First-principles data

trigonal Hg5Zn3S7Se (space group #156), under biaxial strain of -0.5% in the (11-20) plane; DFT (PBE); lattice strain Δd/d_0 of the (11-20) planes 0.564 %
InGa2Sb2As (space group P3m1), -0.5% biaxial strain in the (11-20) plane; DFT (PBEsol); lattice strain Δd/d_0 of the (11-20) planes 0.378 %
ScTaS2 (space group P-3m1), +1.5% biaxial strain in the (11-20) plane; DFT (PBE); lattice strain Δd/d_0 of the (11-20) planes -1.384 %
trigonal ZrWC (space group #156), under biaxial strain of -1.5% in the (11-20) plane; r2SCAN meta-GGA; lattice strain Δd/d_0 of the (11-20) planes 1.136 %
hexagonal ScTaC2 (space group #194), under biaxial strain of +0.5% in the (11-20) plane; DFT (PBE); lattice strain Δd/d_0 of the (11-20) planes -0.293 %
trigonal HfWN (space group #157), under biaxial strain of +2.4% in the (11-20) plane; r2SCAN meta-GGA; lattice strain Δd/d_0 of the (11-20) planes -1.752 %
rhombohedral ordered InP0.5As0.5 (space group #160), under biaxial strain of +1.2% in the (11-20) plane; DFT (PBE); lattice strain Δd/d_0 of the (11-20) planes -0.766 %
trigonal Mg3Zn5S7Se (space group #156), under biaxial strain of +2% in the (11-20) plane; DFT (PBEsol); lattice strain Δd/d_0 of the (11-20) planes -1.682 %
hexagonal Zr2Al3C4 (space group #194), under biaxial strain of -1% in the (11-20) plane; DFT (PBE); lattice strain Δd/d_0 of the (11-20) planes 0.524 %
hexagonal WMo6C7 (space group #187), under biaxial strain of +1.6% in the (11-20) plane; r2SCAN meta-GGA; lattice strain Δd/d_0 of the (11-20) planes -0.869 %
HfTiN2 (space group P-6m2), -2% biaxial strain in the (11-20) plane; DFT (PBEsol); lattice strain Δd/d_0 of the (11-20) planes 1.130 %
rhombohedral Cd3Mg4S4Se3 (space group #160), under biaxial strain of +1.2% in the (11-20) plane; DFT (PBEsol); lattice strain Δd/d_0 of the (11-20) planes -1.151 %